With r²SCAN, we obtain for tetragonal MgRu intermetallic (I4<sub>1</sub>22) a volume of 17 Å³ per atom. Calculations on W3Ni (P-1) with r²SCAN yield a net moment of 0.0 μB per atom. Calculations on trigonal strontium lutetium oxide Sr<sub>2</sub>Lu<sub>2</sub>O<sub>5</sub> (P-3m1) with r²SCAN yield a net moment of 0.0 μB per atom. With r²SCAN, we obtain for tetragonal barium titanium phosphide BaTiP<sub>2</sub> (P4/nmm) an energy of formation of -1.3 eV per atom. Calculations on orthorhombic Cs<sub>3</sub>PdPb<sub>4</sub> intermetallic (Pmmn) with r²SCAN yield a density of 6.17 g/cm³, an energy above competing phases of 43 meV/atom, a cohesive energy of 2.51 eV/atom and a states at Fermi level of 0.28 per eV per atom. With r²SCAN, we obtain for the (401) facet of orthorhombic Be<sub>4</sub>SiN<sub>4</sub> (Pmma) a surface energy of 2.6 J/m². Calculations on monoclinic copper cobalt oxide Cu<sub>2</sub>Co<sub>3</sub>O<sub>5</sub> (C2/m) with r2SCAN+U yield a bulk modulus of 169 GPa. With r²SCAN, we obtain for GeMo2N4 (Pnma) an energy of formation of -0.4 eV per atom. With r²SCAN, we obtain for monoclinic Fe<sub>3</sub>Ru<sub>3</sub>Ag intermetallic (Cm) (remark: the magnetic order is undecided) a net moment of 1.2 μB per atom. Calculations on CsK3CdAsP (R3m) with HSE06 yield a calculated least direct gap of 1.39 eV and a calculated band gap with spin-orbit coupling of 1.25 eV. Calculations on monoclinic iron ruthenium phosphide FeRuP<sub>3</sub> (C2/m) with r2SCAN+rVV10 yield a density of 6.01 g/cm³, an energy above competing phases of 213 meV/atom, a cohesive energy of 4.85 eV/atom and a states at Fermi level of 0.23 per eV per atom. Calculations on Bi2Se5 (Pmmn) with r2SCAN+D4 yield a density of 5.93 g/cm³ and an energy above competing phases of 104 meV/atom.